HISS + one-dimensional multiphonon theory with HSE06 coupling run on β-Si3N4 (space group P63/m), Rh on Si's site, net spin 1 μB at charge 0 and 2 μB at charge -1 (remark: the carrier changes its orbital on the way; from an extrapolated curve; other routes probably dominate; such values missed their lab check badly, and real capture can be far faster) finished: direct nonradiative multiphonon hole capture cross section at room temperature, initial charge state -1 = 5e-19 cm²
DD-r²SCAN + one-dimensional multiphonon theory with HSE06 coupling run on hafnon (HfSiO4), Si vacancy (V_Si), total magnetization (μB): 4 for q = +2, 3 for q = +1, metastable minimum for q = +1 (remark: the same atoms are lower as another defect; depends on where the coupling is taken; such values missed their lab check badly, and real capture can be far faster) finished: direct nonradiative multiphonon hole capture cross section at room temperature, initial charge state +1 = 2.2e-21 cm²